Computed values

At the WC level, AgTeSe₂ (space group #139) shows a calculated bandgap energy of 0.00 eV.

At the DFT-PBEsol level, a (010)-oriented surface of AuPd₂Mn₃ (space group #65) (film 12.0 angstroms in thickness) shows a calculated bandgap energy of 0.00 eV.

According to LAK, K2TiF6 (space group P-3m1) has a calculated bandgap energy of 5.58 eV.

At the PBE0 level, the (11-20) surface of Ga2Al2SbAs3 (space group R3m) (10.4 Å film) shows a calculated bandgap energy of 1.84 eV.